{"formula": "InGaZnO4 quenched into the amorphous state at 3 K ps⁻¹", "case": "In atom (bonded to 5 O; 3.98 Å from the defect) at an O vacancy holding one H (charge -1; as H on metal; the missing O was bonded to 2 In, 1 Ga and 1 Zn; nearest metals In at 1.3 Å, In at 2.1 Å, Ga at 2.3 Å, Zn at 2.7 Å and Ga at 3.4 Å)", "xc": "r2SCAN", "remark": "not checked against measurements; a learned potential made the glass; metals trap two of the electrons, and in HSE06 such forms are almost never as stable as charge +1; without the cell's charged background, about 0.2 eV higher per unit of positive charge; with the core hole its sign may differ", "initial-state In 1s binding-energy shift (relative to its element's mean in the defect-free film) [eV]": -0.12, "initial-state In 1s binding-energy shift (relative to the same atom without the defect) [eV]": 0.12}
{"formula": "BN* → B* + N* on Ru(0001)", "xc": "r2SCAN+rVV10//rev-vdW-DF2", "remark": "the same calculation in rev-vdW-DF2 missed its lab check", "activation barrier from the adsorbed reactant [eV]": 1.06}
{"formula": "freestanding Hf0.5Zr0.5O2 membrane with (001) faces and 6 cation layers, derived from the antipolar orthorhombic Pbca polymorph", "case": "indexed on a 10.0 × 5.2 × 5.1 Å cell, Hf and Zr in alternate planes, in-plane lattice relaxed, with areas as cut, bare", "xc": "r2SCAN+rVV10", "remark": "not checked against measurements", "mean bond length in cation layer 1 (counted from the surface, mean of both faces) [Å]": 2.058, "mean bond length in cation layer 2 (counted from the surface, mean of both faces) [Å]": 2.137, "mean bond length in cation layer 3 (counted from the surface, mean of both faces) [Å]": 2.139}
{"formula": "polar orthorhombic (Pca21) ZrO2 with Gd on 6.25% of the cation sites and compensating vacancies on 1.56% of the O sites", "case": "(001) film at -1% biaxial strain, one quasi-random Zr30Gd2O63 cell, uniform polarization reversal with oxygen crossing the cation planes, through Pbcm", "xc": "LDA", "remark": "the same calculation in r2SCAN+rVV10 missed its lab check; real films switch at far lower fields", "intrinsic coercive field from the path's steepest slope (forward) [MV/cm]": 17.4, "intrinsic coercive field from the path's steepest slope (backward) [MV/cm]": 17.3}
{"formula": "near-interfacial V_O in an amorphous SiO2/InGaZnO4 bilayer, both layers amorphous", "case": "2-coordinated site (all Si) in amorphous SiO2, 4.1 Å away from interface 1", "xc": "TASK", "remark": "one site in one model; shallow levels aren't counted", "stable charge with the Fermi level at the VBM of amorphous InGaZnO4 [e]": 2, "stable charge with the Fermi level at the CBM of amorphous InGaZnO4 [e]": 0.00}
{"formula": "NH2/NH-terminated amorphous Si3N4 (4.3 NH2/nm², 4.3 NH/nm²)", "case": "reaction N-H* + MoCl5 → N-MoCl4* + HCl at a full inhibitor layer of pinacolborane (bound by HBpin + H* → BC6H12O2* + H2; 1.7 per nm²), less one molecule per cell,, lateral cell area 1.16 nm², under 10 Pa of gas", "xc": "transition-state theory on HSE06-D3(BJ)//r2SCAN+rVV10", "remark": "not checked against measurements; its edge-sharing tetrahedra may be unusually reactive; one patch of a glass that a learned potential made; the slab has a lower form; with estimated vibrations", "Arrhenius activation energy of the reaction from the adsorbed state (400 °C) [eV]": 0.44, "log10 of the rate constant of the reaction from the adsorbed state in s⁻¹ (400 °C)": 9.9, "log10 of the reverse rate constant in s⁻¹ (400 °C)": 9.2, "log10 of the reaction probability per collision (400 °C)": 0.0}
{"formula": "monoclinic hafnium oxide", "case": "O vacancy (VO), at the O site with 4 Hf neighbors (average distance 2.20 Å), spin moment 1 μB in the -1 charge state and 2 μB in the -2 charge state", "xc": "HISS", "remark": "the spin is unsure; such values missed their lab check", "vertical photoionization energy (electron release from charge -2) [eV]": 0.95}
{"formula": "wurtzite AlN", "sg": "P63mc", "case": "C on N's site, net spin 0 μB at charge +3 and 1 μB at charge +2", "xc": "HISS", "remark": "one charge is never the lowest (negative U); a lower electronic state was found; the spin is unsure; such values missed their lab check", "emission width at 0 K (electron capture at charge +3) [eV]": 0.65}